Calculations on open-framework Si (Si24) in Cmcm (-3.6% uniaxial strain along [010], other dimensions held) with DFT-PBEsol (remark: doubtful: the gap is so narrow that the bands may be inverted) yield a hole effective mass (harmonic mean over directions) of 0.286 m_0. Measurements on unstrained Si (phase not stated) find a hole mass of 0.16 m_e (smallest effective mass).
With DFT-PBEsol, we obtain for Zn7SSe6 in #44 a hole effective mass (harmonic mean over directions) of 0.243 m_0.